Calculated properties

CdHgTe₂ in P3m1; r²SCAN; single-crystal elastic constant C33 70.87 GPa; single-crystal elastic constant C44 11.30 GPa; ν_H 0.347; polycrystalline longitudinal sound velocity 2.959 km/s; v_t (polycrystal) 1.433 km/s; θ_D from the mean sound velocity 146.1 K
AgCu2Sn in Pmm2; GGA-PBEsol; ΔH_f 0.03 eV per atom